| formula | symmetry | case | theory | result |
|---|---|---|---|---|
| Y2In | P63/mmc | (11-20) surface, 10.6 Å film | PBEsol | calculated band gap 0.00 eV |
| SiSeS | I212121 | - | PET-OMat-S (machine-learned potential) | volume 25.6 Å³ per atom |